Simulation summary

crystal, symmetry, theory, result
wolframite-type FeNbO₄, -, r²SCAN, highest magnetic moment on any atom 3.87 μB; magnetization 0.00 T
Ca₂Hf₂Ge₂O, No. 139, r²SCAN, total magnetic moment per atom 0.07 μB per atom
YRuSi, P4/nmm, r²SCAN, formation energy -0.89 eV per atom
SrLaCuFeO₅, No. 9, r2SCAN+U, highest magnetic moment on any atom 3.66 μB; magnetization 0.00 T; energy change from FM to the most stable non-FM ordering -55 meV per magnetic atom
NaCuNiF₆, No. 84, r2SCAN+U, crystallographic density Dx 3.97 g/cm3
NiAsP, No. 9, GGA-PBE, formation energy -0.25 eV per atom
Si₄P₃H₇, No. 157, r²SCAN, formation energy -0.06 eV per atom
Cs₃NaPb₈O₁₈, No. 12, r2SCAN+rVV10, modulus of rigidity (G) 27 GPa; tensile modulus 71 GPa
K3InP2, Ibam, r²SCAN, atomic volume 31.5 Å³/atom
Rb₂KFeF₆, No. 225, r²SCAN, μ_0M (r2SCAN) 0.33 T
PbPd₃O₆, No. 65, r²SCAN, atomic volume 12.3 Å³/atom
NaLi₂VO₄, No. 31, GGA-PBE, atomic volume 12.1 Å³/atom
NaClO₄, No. 215, HSE, total magnetic moment per atom 0.00 μB per atom
Sc₂Ni₂In, No. 127, r²SCAN, total magnetic moment per atom 0.00 μB per atom
BaAlBO₄, No. 159, DD-r2SCANH with spin-orbit coupling, excess of the smallest direct bandgap over the fundamental bandgap at the DD-r2SCANH level 0.00 eV
RbCu2As4, Fddd, r2SCAN+rVV10, calculated VBM–CBM gap 0.00 eV